First-principles data

bare ruthenium(0001), RuO4 adsorbed on a full inhibitor layer of acetic acid (bound by AcOH → C2H3O2* + ½ H2; 7.6 per nm²), 1.57 nm² surface unit cell, gas-phase pressure of 10 Pa
functional: transition-state theory on r2SCAN+rVV10
remark: not checked against measurements; each molecule is taken to wait as the bound ion; the adsorbed precursor is ionized, so this holds only at about one per cell; with estimated vibrations
base-10 logarithm of the equilibrium fractional coverage of the intact adsorbate at 250 °C, without reactions: -1.2

the reaction SiIOH* → SiOH* + I* on Ru/Si-terminated CsCl-type RuSi(110)
functional: RPBE//rev-vdW-DF2
remark: not checked against measurements
Δ<sub>r</sub>E for separately adsorbed species: -0.26 eV

amorphous SiCN:H with a hydrogen content of 21 at.% (simulation cell Si<sub>46</sub>N<sub>32</sub>C<sub>26</sub>H<sub>28</sub>), reaction Si-N + HF → Si-F + H-N of one molecule with one Si-N bond, for one 1.81 Å bond between the attacked Si (bound to 2 N, 2 C) and the leaving N (bound to 3 Si, at 95° and 130° to the bond), selected for a low-energy transition state
functional: r2SCAN+rVV10
remark: the glass is a bond-switching model; this glass's gap and easiest reactions may be those of defects; the highest of 2 saddles
zero-point vibrational energy (ZPVE) correction to the saddle-point energy relative to the free molecule and the gas-free glass: 0.08 eV

amorphous SiO<sub>2</sub> film surface with an areal OH density of 4.1/nm², reaction O-H* + SiMe2(nBu)(NMe2) → O-SiMe2(nBu)* + HNMe2 (SiMe2(nBu)(NMe2) = butyl(dimethylamino)dimethylsilane), 1.45 nm² periodic slab model
functional: r2SCAN+rVV10
remark: one patch of a glass that a learned potential made; the slab has a lower form
H–N separation at the saddle point for the bond that forms: 1.02 Å
Si–O separation at the saddle point for the bond that forms: 1.86 Å
H–O separation at the saddle point for the bond that forms: 0.99 Å
shorter of the two scissile oxygen–hydrogen bond distances at the transition state: 1.63 Å
oxygen–hydrogen distance in the transition state for the longer of the two such bonds broken in the reaction: 2.69 Å
d<sub>TS</sub>(Si–N) of the bond cleaved in the reaction: 2.12 Å

the reaction SiCl2F2* → SiCl2F* + F* on Si-terminated TaSi2(10-12)
functional: r2SCAN+rVV10//rev-vdW-DF2
remark: the same calculation in rev-vdW-DF2 missed its lab check; the saddle is mainly another motion than the bond's breaking
forward barrier E<sub>a</sub>,fwd, referenced to the adsorbed reactant: 0.73 eV
energy of the activated complex relative to the reactant in the gas phase: 0.38 eV

wurtzite GaN:Si with 6.25% cation-site substitution and 2.08% of cation sites vacant for charge compensation, fully relaxed Ga<sub>44</sub>Si<sub>3</sub>N<sub>48</sub> supercell, one special quasi-random structure
functional: HSE06
remark: not checked against measurements
static dielectric tensor component ε<sub>11</sub> = ε<sub>22</sub> at constant strain (3 ∥ c): 9.39
static dielectric constant along c at fixed strain: 10.31

an isolated pair of neutral Ti and Ir atoms, lowest electronic state found, relative to the separate atoms
functional: scalar-relativistic LDA
remark: not checked against measurements; lacks spin-orbit coupling, which matters here
interatomic potential at 1.6 Å: -4.131 eV
interatomic potential at 1.8 Å: -7.632 eV

Pca2₁ ZrO<sub>2</sub> with 6.25% Y on cation sites, compensated by vacancies on 1.56% of O sites, single-domain (001) epitaxial film at +2% in-plane biaxial strain, single Zr<sub>30</sub>Y<sub>2</sub>O<sub>63</sub> SQS, 1 ∥ long axis, 3 ∥ polarization defined relative to the fluorite phase
functional: r2SCAN+rVV10
remark: not checked against measurements
effective piezoelectric coefficient d<sub>33</sub>,f of a clamped film along the film normal: -6.21 pm/V

MoO<sub>2</sub>(NH<sub>2</sub>)Br<sub>2</sub>(ad) → MoO<sub>2</sub>(NH<sub>2</sub>)Br(ad) + Br(ad) on β-Mo<sub>2</sub>N(001) (Mo/N-terminated)
functional: harmonic transition-state theory on r2SCAN+rVV10//rev-vdW-DF2
remark: the same calculation in rev-vdW-DF2 missed its lab check on barriers
log10 k<sub>fwd</sub> (s⁻¹) at 200 °C: 11.3
log10 k<sub>fwd</sub> (s⁻¹) at 300 °C: 11.5
log10 k<sub>fwd</sub> (s⁻¹) at 400 °C: 11.6
log10 of the reverse rate coefficient in s⁻¹ per surface site at 300 °C, for unit coverages of the reacting species: -0.3

amorphous In-Ga-Zn oxide (In:Ga:Zn = 1:3:2), O atom (neighbours Ga at 1.83 Å (which has 4 O), Ga at 1.89 Å (4 O), Zn at 2.01 Å (4 O)), defect-free, quenched sample 4
functional: r2SCAN
remark: not checked against measurements; a learned potential made the glass
initial-state contribution to the O 1s binding energy shift from the average over O atoms in the defect-free film: 0.15 eV

gas-phase ion-pair formation e⁻ + InH(NMe2)2 → InH(NMe2)⁺ + NMe2⁻ + e⁻
functional: r2SCAN-D4//ωB97X-D3(BJ)
remark: not checked against measurements
reaction threshold energy from thermochemistry at 0 K: 8.35 eV

amorphous In-Ga-O with In:Ga = 3:1, Ga atom (bonded to 4 O; to 5 O without the defect; 2.44 Å from the defect) at an O vacancy holding one H (charge +1; as H on metal; the missing O was bonded to 1 In and 2 Ga; nearest metals Ga at 1.7 Å, In at 2.2 Å, Ga at 2.4 Å, Ga at 2.7 Å and Ga at 3.5 Å)
functional: LAK on r2SCAN geometries
remark: such values missed their lab check; a learned potential made the glass
⁷¹Ga quadrupolar coupling constant C_Q: -20.1 MHz

nitrogen–scandium neutral-atom pair in isolation, lowest-energy electronic solution found, head-on encounter, energy as E<sub>CM</sub>
functional: scalar-relativistic Hartree-Fock
remark: not checked against measurements; the basis may hold a barely bound electron too tightly
apsis of the collision at 300 eV: 0.546 Å

a free-standing (111) film of 3 cation layers cut from polar orthorhombic (Pca21) HfO2, polar axis c, with 4 H2O taken up on each face per 45 Å² cell
functional: r2SCAN+rVV10
remark: not checked against measurements
average bond length d<sub>avg</sub> of O coordinated to 3 metal atoms at the surface with positive polarization charge: 2.10 Å
mean Bader charge of 3-coordinate oxygen at the positively polarised face: -1.32 e
average bond length d<sub>avg</sub> of O coordinated to 4 metal atoms at the surface with positive polarization charge: 2.19 Å
mean Bader charge of 4-coordinate oxygen at the positively polarised face: -1.34 e
mean bond distance of OH with 1 neighboring cation at the surface with positive polarization charge: 2.13 Å
average Bader charge of OH coordinated to 1 cation on the positively polarized surface: -0.71 e

gaseous SiBr2I, name: dibromoiodosilyl radical
functional: binary-encounter-Bethe (BEB) theory on Hartree-Fock orbitals with an ωB97M-V threshold
remark: not checked against measurements
⟨σ<sub>ion</sub> v⟩ for Maxwellian electrons at kT_e = 2 eV: 6.3e-16 m³/s
⟨σ<sub>ion</sub> v⟩ for Maxwellian electrons at kT_e = 3 eV: 4.7e-15 m³/s
⟨σ<sub>ion</sub> v⟩ for Maxwellian electrons at kT_e = 5 eV: 2.8e-14 m³/s
⟨σ<sub>ion</sub> v⟩ for Maxwellian electrons at kT_e = 10 eV: 1.3e-13 m³/s

MoO<sub>2</sub>Cl<sub>2</sub> adsorption complex on clean Pt(111), 0.94 intact molecules per nm²
functional: rev-vdW-DF2
remark: the same calculation in r2SCAN+rVV10 missed its lab check; partly dissociated, with a bond stretched by over 18%
ΔE<sub>ads</sub> (negative means binding): -1.28 eV

polar tetragonal (P4mm) PbTiO<sub>3</sub>(001) slab between the (001) faces of two short-circuited vanadium electrodes, 17 cation planes thick, ending in PbO, bcc V strained to fit the film, abrupt single-domain model, planes counted from the interface that the polarization points away from
functional: r2SCAN+rVV10
remark: not checked against measurements; the electrode is strained by up to 7.9%
polar cation–anion off-centring along the film normal in cation layer 13: 0.50 Å
polar cation–anion off-centring along the film normal in cation layer 14: 0.36 Å
polar cation–anion off-centring along the film normal in cation layer 15: 0.47 Å
polar cation–anion off-centring along the film normal in cation layer 16: 0.41 Å
polar cation–anion off-centring along the film normal in cation layer 17: 0.10 Å

wurtzite ZnO with Sr on 25% of the cation sites, stress-free, one quasi-random Zn36Sr12O48 cell, lowest unconstrained path found for polarization reversal in 48 formula units
functional: HSE06 on r2SCAN+rVV10 geometries
computed electronic band gap (at the transition state): 2.91 eV

AlN (P6<sub>3</sub>mc, hexagonal), ordered alloy with Ca substituting for 1 of 8 Al atoms, wurtzite structure, neutral Al7CaN8 cell of symmetry Cm, in shear on (10-10) along [-12-10], other stresses relaxed
functional: r2SCAN
remark: the cell distorts with no load, and only one orientation of that was followed
elastic strain energy per atom at a shear strain of 1.4%: 0.6 meV/atom
elastic strain energy per atom at a shear strain of 3.5%: 4.0 meV/atom
elastic strain energy per atom at a shear strain of 7%: 15.8 meV/atom
elastic strain energy per atom at a shear strain of 10.5%: 34.1 meV/atom
elastic strain energy per atom at a shear strain of 14%: 57.7 meV/atom
elastic strain energy per atom at a shear strain of 17.5%: 84.9 meV/atom

gaseous Mo(NtBu)Br2, name: dibromo(tert-butylimido)molybdenum
functional: binary-encounter-Bethe (BEB) theory on Hartree-Fock orbitals with an ωB97M-V threshold
remark: not checked against measurements; Hartree-Fock's electronic state may differ from DFT's
total ionisation cross section σ<sub>ion</sub> for 70 eV electrons: 23.6 Å²
total ionisation cross section σ<sub>ion</sub> for 100 eV electrons: 22.8 Å²
total ionisation cross section σ<sub>ion</sub> for 200 eV electrons: 17.9 Å²
total ionisation cross section σ<sub>ion</sub> for 500 eV electrons: 10.4 Å²
total ionisation cross section σ<sub>ion</sub> for 1000 eV electrons: 6.30 Å²

a-InGaZnO<sub>4</sub> cooled at a rate of 3 × 10¹² K/s, Ga atom (neighbours O at 1.83, 1.84, 1.86 and 1.88 Å; nearest metal Zn at 2.99 Å; 3.95 Å from the defect) at an O vacancy (charge +1; the missing O was bonded to 2 Ga and 1 Zn; nearest metals Ga at 1.6 Å, Zn at 1.7 Å, Ga at 2.1 Å, Zn at 3.6 Å and Zn at 3.6 Å)
functional: HSE06 on r2SCAN geometries
remark: a learned potential made the glass; this form is never the stable one in HSE06
spin-up minus spin-down s-electron count in the atomic PAW sphere: 0.002 electrons
α minus β p-electron population in the atom's PAW sphere: 0.003 electrons
net spin of d character in the atom's projector augmented-wave sphere: 0.001 electrons

Gd-doped tetragonal (P42/nmc) Hf<sub>0.5</sub>Zr<sub>0.5</sub>O<sub>2</sub> with Gd on 6.25% of cation sites and compensating vacancies on 1.56% of O sites, coherent with the (001) plane of the polar phase at -1% biaxial strain, in its own most stable orientation, one SQS supercell (Hf<sub>15</sub>Zr<sub>15</sub>Gd<sub>2</sub>O<sub>63</sub>)
functional: PBEsol
remark: the same calculation in r2SCAN+rVV10 missed its lab check; the tetragonal cell is distorted, and is tetragonal only on average
relative energy with respect to the ferroelectric Pca2_1 film: 24.5 meV per formula unit

Mo(110) with adsorbed CH<sub>2</sub>NH
functional: optB88-vdW//rev-vdW-DF2
remark: the same calculation in rev-vdW-DF2 missed its lab check on binding energies
harmonic Gibbs free energy of adsorption at 10 Pa and 200 °C: -1.28 eV
harmonic Gibbs free energy of adsorption at 10 Pa and 300 °C: -1.01 eV
harmonic Gibbs free energy of adsorption at 10 Pa and 400 °C: -0.74 eV

bare W(110), reaction C5H14NSi* + H2O → SiMe3(NMe2) + OH* at a full inhibitor layer of (dimethylamino)trimethylsilane (bound by SiMe3(NMe2) → SiC5H14N* + ½ H2; 2.0 per nm²), 1.48 nm² cell, gas at 10 Pa
functional: transition-state theory on r2SCAN+rVV10
remark: this method missed its lab check on layers' densities and losses
log10 of the desorption rate constant of the gaseous product in s⁻¹ at 250 °C: 9.5
log10 of the reactive sticking coefficient at 250 °C: -6.5